First-principles data

Crystal; Symmetry; Case; Functional; Remark; Result
LuPtAl; Pnma; neutral Lu vacancy, 24-atom cell, from the pure elements; MACE-MPA-0 (machine-learned potential); -; E_form 3.2 eV
tetragonal CrK2FrO4; No. 121; (1 0 0)-oriented surface, 12.7 Å thin film; DFT-HSE06; doubtful: it includes the strain energy of another functional's geometry; γ_surf 0.3 J/m^2